{"formula": "Fe3Co2Pt3Ni4", "sg": "Pm", "case": "neutral Co vacancy (next to 4 Fe, 5 Ni and 3 Pt), 24-atom cell", "xc": "HSE06", "remark": "doubtful: the cells may be in different spin or electronic states, so their differences needn't come from the stated change", "net spin magnetization integrated over the cell [μ_B]": 34.81}
{"formula": "Sc3Ru2Ni (110)", "sg": "P4/mmm", "case": "film 9.0 angstroms in thickness", "xc": "vdW-DF-cx", "remark": "doubtful: it includes the strain energy of another functional's geometry", "surface energy σ [J m⁻²]": 2.17}
{"formula": "Ag2PbSnCl6", "sg": "R3", "xc": "DD-r²SCANH", "calculated largest Eg near the Fermi energy [eV]": 4.908, "calculated E_LUMO − E_HOMO [eV]": 4.908}
{"formula": "In4Bi3Sb", "sg": "I4mm", "xc": "r2SCAN", "remark": "doubtful: it relaxed to a cell whose proportions differ from the given one's by over 8%", "mean atomic volume [Å³ per atom]": 31.3}
{"formula": "MgPd6Ga8", "case": "slab cut parallel to the (10-11) plane, ~12 Å thick, indexed on the ordered crystal's axes", "xc": "HSE06", "calculated E_gap [eV]": 0.00}
{"formula": "TaWMo2", "sg": "P4/mmm", "xc": "OFR2", "density of states N(E) averaged over approximately EF ± 0.4 eV [states/eV per atom]": 0.477}
{"formula": "ordered W0.25Mo0.75SeTe", "sg": "Cm", "xc": "PET-OMat-S+D3(BJ) (machine-learned potential)", "isotropic shear modulus μ (Hill approximation) [GPa]": 38.46, "modulus of elasticity (Hill average) [GPa]": 93.55, "polycrystalline Poisson's ratio ν (Hill average)": 0.216}
{"formula": "SrMgSn (001)", "sg": "Pnma", "case": "film 8.7 angstroms in thickness", "xc": "TM", "remark": "doubtful: it includes the strain energy of another functional's geometry", "surface energy σ [J m⁻²]": 0.85}
{"formula": "SrSn2Te3", "sg": "Pmc21", "xc": "HSE06", "calculated largest Eg near the Fermi energy [eV]": 0.913, "calculated E_LUMO − E_HOMO [eV]": 0.913}
{"formula": "TiNbO4", "sg": "Pmma", "case": "(100) surface, 5.8 Å film", "xc": "PBEsol", "WF [eV]": 4.03}
{"formula": "ordered Li2S0.5Se0.5", "sg": "P4/mmm", "case": "substitutional P impurity at the S site, 1/4 substitution", "xc": "PBEsol", "energy of substitution [eV]": 3.36}
{"formula": "Cu2MoSe4", "sg": "I-42m", "case": "sheet, 1 layer", "xc": "HSE12s", "remark": "doubtful: the run may have ended in a false, metastable or unconverged electronic or spin state", "calculated smallest direct gap [eV]": 2.067}
{"formula": "Na2H6PtO6", "sg": "P-3", "case": "nanosheet, thickness of 2 layers", "xc": "HISS+SOC", "electron affinity [eV]": 0.75}
{"formula": "YSc3Al2N6", "sg": "Cm", "case": "substitutional O impurity at the N site (next to 1 Al and 5 Sc), with 8.33% oxygen", "xc": "HSE06", "calculated largest Eg near the Fermi energy [eV]": 1.624, "calculated E_LUMO − E_HOMO [eV]": 0.000}
{"formula": "caesium manganese chloride", "sg": "Pm-3m", "case": "neutral Cl vacancy, calculated in a cell of 40 atoms", "xc": "HSE06", "calculated largest Eg near the Fermi energy [eV]": 3.785, "calculated E_LUMO − E_HOMO [eV]": 0.389, "net spin magnetization integrated over the cell [μ_B]": 1, "highest spin moment of any atom [μ_B]": 4.561}
{"formula": "Sr3Lu4O9", "sg": "R3", "case": "neutral Lu vacancy (site 4 of 4), calculated in a cell of 32 atoms", "xc": "PBEsol", "net spin magnetization integrated over the cell [μ_B]": 3, "highest spin moment of any atom [μ_B]": 0.374}
{"formula": "Li2CeN2 (10-11)", "sg": "P-3m1", "case": "film 8.0 angstroms in thickness", "xc": "N12", "electron affinity [eV]": 1.86}
{"formula": "TiRh5Zn2 (100)", "sg": "I4/mmm", "case": "film 7.8 angstroms in thickness", "xc": "LDA", "WF [eV]": 4.84}
{"formula": "MgNb2Rh3 (101)", "sg": "P4/mmm", "case": "film 11.2 angstroms in thickness", "xc": "PBEsol", "surface energy σ [J m⁻²]": 2.32}
{"formula": "Ca2BN", "sg": "C2/m", "case": "neutral Ca vacancy (3-fold site), calculated in a cell of 24 atoms", "xc": "r2SCAN", "mean outward displacement of first-shell atoms from the defect site [Å]": 0.170, "max. displacement of host atoms [Å]": 0.200}
{"formula": "BaPt4Al4", "case": "slab cut parallel to the (101) plane, ~8 Å thick, indexed on the ordered crystal's axes, outermost Al replaced by Ga", "xc": "PBEsol", "mean nearest-neighbor separation [Å]": 2.516, "geometric thickness (center to center of the outermost atoms) [Å]": 7.140, "dNN between a substituted site and the rest of the film [Å]": 2.464}
{"formula": "HfCu2In (110)", "sg": "Fm-3m", "case": "film 6.7 angstroms in thickness", "xc": "r²SCAN+SOC", "density of states N(E) averaged over approximately EF ± 0.2 eV [states/eV per atom]": 0.650}
{"formula": "HfZr2N (11-20)", "sg": "R-3m", "case": "film 4.8 angstroms in thickness", "xc": "LDA", "remark": "doubtful: it includes the strain energy of another functional's geometry", "surface energy σ [J m⁻²]": 2.31}
{"formula": "K2TeBr4I2", "sg": "C2/m", "xc": "HSE06", "cell parameter a [Å]": 13.68, "unit cell dimension b [Å]": 7.802, "c-axis lattice parameter [Å]": 8.023, "density ρ [g/cc]": 3.638, "mean nearest-neighbor separation [Å]": 2.922, "conventional unit-cell parameter β [degrees]": 123.8}
{"formula": "LaTl2BiSe4", "sg": "P2/m", "xc": "HSE06", "mean atomic volume [Å³ per atom]": 31.3}
{"formula": "HgMg2SeSTe", "sg": "Cm", "xc": "r2SCAN", "calculated E_gap [eV]": 0.73}
{"formula": "RbAgZnS2", "sg": "Cmme", "xc": "HLE16", "effective mass of electrons [mₑ]": 0.48}
{"formula": "LuHOSe (010)", "sg": "P21/m", "case": "film 7.8 angstroms in thickness", "xc": "HSE06", "ionization potential [eV]": 5.59}
{"formula": "Ti6Sn2O", "sg": "Fm-3m", "case": "neutral Sn vacancy, calculated in a cell of 36 atoms", "xc": "PBEsol", "density of states N(E) averaged over approximately EF ± 0.4 eV [states/eV per atom]": 1.011}
{"formula": "IrNiCu2", "sg": "P4mm", "xc": "r2SCAN", "density of states N(E) averaged over approximately EF ± 0.2 eV [states/eV per atom]": 0.996, "mean Fermi speed [10⁵ m/s]": 2.874}
{"formula": "NaSO2Br", "sg": "P21/m", "case": "neutral antisite S on the Br sublattice, calculated in a cell of 30 atoms", "xc": "LDA", "net spin magnetization integrated over the cell [μ_B]": 1, "highest spin moment of any atom [μ_B]": 0.328}
{"formula": "SrTi3O7", "sg": "P21/m", "xc": "r²SCAN0", "optical transition energy (median) [eV]": 9.508}